Simulation summary

When In2Ga3Sc3N8 (Pm) is calculated with PET-OMAD-S (machine-learned potential), the lowest optical phonon at the zone centre (negative if imaginary) is 80.15 cm⁻¹.

We ran HSE06@PBE on a sheet of PbZrBr6 (+3% biaxial strain in its plane) and found that its ionization energy is 7.7 eV.

We ran PBE+D3(BJ) on defect chalcopyrite CdIn2Se4 (I-4) and found that its volume is 29 Å³ per atom.

We ran DFT-PBE on Al4HfZrC5 (R3m) ((0001) plane strained biaxially by -0.8%) and found that its strain normal to the (0001) plane is 0.337 %.